First-principles data

1. orthorhombic GaInAsBi [#25]: PBE (remark: doubtful) density of states N(E) averaged over approximately E<sub>F</sub> ± 0.2 eV 0.079 states/eV per atom
2. hexagonal BaGeO<sub>3</sub> (barium germanate) [#186]: PBEsol ΔE<sub>f</sub> -2.3 eV atom⁻¹